OH-covered amorphous SiO2 (4.1 nm⁻²), etch step (*O)3Si(OH) + H2O(g) + H2O(g) → (*O)2Si(OH)2 + *OH + H2O(g) (H2O breaking the Si-O back bond, with a second H2O as the proton's relay), site with one Si atom initially bonded to four O atoms (1.59, 1.61, 1.64, 1.65 Å), 1.45 nm² surface cell | transition-state theory on rev-vdW-DF2//r²SCAN+rVV10 (remark: r2SCAN+rVV10 missed its lab check on barriers; a higher saddle may lie on the way; one patch of a glass that a learned potential made; one site of one small amorphous model; the surface is metastable, as it has a lower form) | log10 of the surface reaction rate constant in s⁻¹ at 25 °C, from the adsorbed state: -10.0 | log10 of the surface reaction rate constant in s⁻¹ at 250 °C, from the adsorbed state: -0.9 | log10 of the surface reaction rate constant in s⁻¹ at 600 °C, from the adsorbed state: 3.8
low-density amorphous structure of InGaZnO4 at 4.75 grams per cubic centimetre, Zn atom (neighbours O at 1.89, 1.95, 2.00 and 2.01 Å; nearest metal Zn at 2.97 Å; 3.65 Å from the defect) at an O vacancy (charge +2; the missing O was bonded to 1 In, 1 Ga and 1 Zn; nearest metals Zn at 1.7 Å, In at 2.3 Å, Ga at 2.3 Å, Ga at 3.3 Å and Zn at 3.5 Å) | r²SCAN ΔSCF (remark: not checked against measurements; a learned potential made the glass; without the cell's charged background, about 0.2 eV higher per unit of positive charge) | Zn 2p core-level shift (CLS) from the mean Zn binding energy in the pristine film: -0.08 eV